First-principles data

CoPtPd2Si4 (space group Pm), +3% uniaxial strain along [010], other dimensions held | DFT-PBE | density of states N(E) averaged over approximately E_F ± 0.2 eV 0.267 states/eV per atom
In3GaSe3S (space group P3m1), -1.5% biaxial strain in the (0001) plane | revPBE+D3(BJ) | calculated lowest direct band-gap energy E_dir 0.834 eV
Pb4SSeTe2, sheet | DFT-r2SCAN | CBM effective mass 0.70 mₑ
Sc2GaIn3N6 (space group Cm), -1% biaxial strain in the (100) plane | DFT-PBEsol (remark: doubtful) | harmonic mean of the directional hole effective masses 0.490 mₑ
V4C (space group Pm-3m) | DFT-PBEsol | V/N 12 A^3/atom
Mo3Te (space group Fm-3m) | DFT (LDA) (remark: doubtful) | mean Fermi speed 2.703 10⁵ m/s
ScGaN2 (space group P3m1) | DFT-PBE | elastic modulus C33 196.9 GPa | elastic modulus C44 52.38 GPa | ν (Hill average) 0.323 | longitudinal sound velocity v_l (polycrystalline) 7.060 km s⁻¹ | transverse elastic wave velocity in the polycrystal 3.608 km s⁻¹ | elastic-constant Debye temperature T_D 508.9 K
Ta4WTiC6 (space group C2/m), -2.4% biaxial strain in the (100) plane | DFT-r2SCAN | longest W bond length in the first coordination shell 2.224 Å | out-of-plane strain ε_⊥ for the (100) orientation 1.771 %